DFT results

With hybrid DFT (HSE06), we obtain for AuSiP (P6_3mc, No. 186) a static dielectric constant of 11.5.
With DFT (r2SCAN), we obtain for Ba5O4(O2) (I4mm, No. 107) a static dielectric constant of 24.7.
With r2SCAN+rVV10, we obtain for ZnThN2 (R-3m) a static dielectric constant of 15.9.
Calculations on Na5AuSe12 (P2_1, No. 4) with r2SCAN+rVV10 yield a static dielectric constant of 10.7.